Formula  Symmetry  Theory  Result  lab value
Ta5Ba2O9  P4/mmm  r2SCAN+DMFT at 600 K, paramagnetic  ratio of the DMFT effective mass to the band mass 1.10; Sommerfeld coefficient γ per formula unit from DMFT 6.4 mJ/(mol K²); instantaneous local moment (DFT+DMFT) 1.485 μ_B; local magnetic moment at long times in dynamical mean-field theory 0.09 μ_B; DMFT spectral gap in the paramagnetic state 0.0 eV  -
V3AsN  Cmcm  PBEsol+DMFT at 600 K, paramagnetic  ratio of the DMFT effective mass to the band mass 1.36; Sommerfeld coefficient γ per formula unit from DMFT 15.1 mJ/(mol K²); instantaneous local moment (DFT+DMFT) 1.857 μ_B; local magnetic moment at long times in dynamical mean-field theory 0.30 μ_B; DMFT spectral gap in the paramagnetic state 0.0 eV  band gap = 0 eV (filled Re3B type, a metal, no gap)
Ti3GaN2  P6_3/mmc  r2SCAN+DMFT at 600 K, paramagnetic  ratio of the DMFT effective mass to the band mass 1.19; Sommerfeld coefficient γ per formula unit from DMFT 13.0 mJ/(mol K²); instantaneous local moment (DFT+DMFT) 1.505 μ_B; local magnetic moment at long times in dynamical mean-field theory 0.14 μ_B; DMFT spectral gap in the paramagnetic state 0.0 eV  -
Nb5Sr4O15  C2/m  r2SCAN+DMFT at 600 K, paramagnetic  ratio of the DMFT effective mass to the band mass 1.17; Sommerfeld coefficient γ per formula unit from DMFT 15.4 mJ/(mol K²); instantaneous local moment (DFT+DMFT) 1.421 μ_B; local magnetic moment at long times in dynamical mean-field theory 0.11 μ_B; DMFT spectral gap in the paramagnetic state 0.0 eV  -
NbBa2O4  I4/mmm  PBEsol+DMFT at 600 K, paramagnetic  ratio of the DMFT effective mass to the band mass 1.47; Sommerfeld coefficient γ per formula unit from DMFT 13.5 mJ/(mol K²); largest instantaneous local magnetic moment along one axis from DMFT 1.48 μ_B; largest screened local moment along one axis from paramagnetic DMFT 0.40 μ_B; DMFT spectral gap in the paramagnetic state 0.0 eV  -
K2NiF4-type RuBa2O4  -  PBEsol+DMFT at 600 K, paramagnetic  ratio of the DMFT effective mass to the band mass 2.60; Sommerfeld coefficient γ per formula unit from DMFT 25.2 mJ/(mol K²); largest instantaneous local magnetic moment along one axis from DMFT 1.86 μ_B; largest screened local moment along one axis from paramagnetic DMFT 1.22 μ_B; paramagnetic DFT+DMFT gap 0.0 eV  -